DFT results

With rev-vdW-DF2, we obtain for an ordered monolayer of the thiol C11H25NS (R-SH → RS* + H*, R = 11-aminoundecyl, H* on a surface anion) on TiO$_{2}$ (anatase, (101) surface, no adsorbates) (coverage 2.58 molecules nm⁻², 1 per surface cell) (remark: this kind of calculation missed its lab check; such changes were mostly too negative; protons moved, so the layer isn't quite the equation's product) a coating-induced vacuum level shift without band bending of -1.07 eV. Calculations on an ordered monolayer of the phosphonic acid C8H19O3P (R-PO(OH)2 → RPO3* + H2, R = octyl) on pristine Ta(110) (coverage 3.72 molecules nm⁻², 2 per surface cell) with optB88-vdW on rev-vdW-DF2 geometries (remark: this kind of calculation missed its lab check; such changes were mostly too negative; noisy by about 0.05 eV) yield a work function change upon coating of -2.32 eV. With r²SCAN+rVV10 on rev-vdW-DF2 geometries, we obtain for an ordered monolayer of the sulfonic acid C8H18O3S (R-SO3H → RSO3* + H*, R = octyl, H* on a surface anion) on bare wurtzite ZnO(10-10) (2.39 molecules per nm², 2 per cell) (remark: this kind of calculation missed its lab check; such changes were mostly too negative) a coating-induced vacuum level shift without band bending of 0.32 eV. Calculations on an ordered monolayer of the carboxylic acid C11H5F17O2 (R-COOH → RCOO* + H*, R = 1H,1H,2H,2H-perfluorodecyl, H* on a surface anion) on bare tetragonal SrTiO3(001), SrO-ended (coverage 1.65 molecules nm⁻², 1 per surface cell) with r²SCAN+rVV10 on rev-vdW-DF2 geometries (remark: this kind of calculation missed its lab check; such changes were mostly too negative) yield a coating-induced vacuum level shift without band bending of 1.36 eV.